DFT-PBEsol predicts that AlN (wurtzite), Ca content 16.7% and Si content 16.7% of cation sites ((0001) layer under equibiaxial strain of 0%, one Al<sub>32</sub>Ca<sub>8</sub>Si<sub>8</sub>N<sub>48</sub> special quasi-random cell, domain-wall-free polarity inversion through the h-BN-like layered structure) (remark: not checked against measurements) has a switching barrier of 438.3 meV per formula unit, an energy of the reversed state relative to the start, with the dopants left in place of -7.7 meV per formula unit and a spontaneous polarization (half the charge switched along c) of 126.6 μC/cm².
PBEsol on r²SCAN geometries gives Ti<sub>Ni</sub> in orthorhombic Ni<sub>2</sub>Si in Pnma (most stable of the symmetry-inequivalent sites, chemical-potential limits from the pure elements or the onset of spontaneous vacancies, other compounds neglected) (remark: not checked against measurements) a solution energy (Ni-rich, Ti from bulk Ti) of 0.35 eV and a solution energy (Si-rich, Ti from bulk Ti) of -0.58 eV.
TASK on r²SCAN geometries predicts that 4H-SiC (P63mc) with Te on 1.56% of the C sites (7.6×10²⁰ cm⁻³) (periodic array of neutral dopants, site beside 4 Si (hexagonal), at the undoped r2SCAN lattice, site symmetry m, no spin-orbit coupling) (remark: not checked against measurements; another form is close in energy, and other methods may prefer it) has a shift of the conduction band edge on doping (aligned at the host's cores) of -0.030 eV, a spectral weight kept by the conduction band edge of 78 % and a share of the conduction band edge on Te of 2.3 %.
DFT (r2SCAN) gives O<sub>i</sub> in hexagonal B<sub>2</sub>Zr in P6/mmm (alternative low-energy site, O coordinated by 1 B, 1.29 Å from the nearest ideal B position) a shortest O-B distance of 1.42 Å.
PBEsol on r²SCAN geometries predicts that Sb solute in cubic W in Im-3m (remark: the same calculation in r2SCAN missed its lab check on differences between solutes) has an equilibrium activation energy of diffusion by vacancies, from its most stable site of 4.84 eV.
rev-vdW-DF2 predicts that the reaction CH2CHO* + O* → CH2CO* + OH* on Pt(111) (remark: this method missed its lab check) has an activation barrier from the separately adsorbed reactants of 1.17 eV.
r²SCAN+rVV10 predicts that tetragonal (P4mm) PbZr<sub>0.5</sub>Ti<sub>0.5</sub>O<sub>3</sub>(001) sandwiched between short-circuited Ni(001) electrodes (16 cation planes thick, ending in (Zr,Ti)O2 below and PbO above, ordered alloy, fcc Ni strained to fit the film, single domain, polarized toward the top interface) (remark: not checked against measurements) has an out-of-plane electric field in the film (negative if it opposes the polarization) of -1.4 MV/cm.
optB88-vdW//rev-vdW-DF2 gives HCO(ads) on Mo(321) with an initial acetylacetonate coverage of 1.8 per nm² (1.67 nm² cell, acac: acetylacetonate) (remark: the same calculation in rev-vdW-DF2 missed its lab check on clean surfaces; the layer has a lower arrangement that the search missed) a formation energy (against CH4(g), H2O(g) and H2(g)) of 0.14 eV.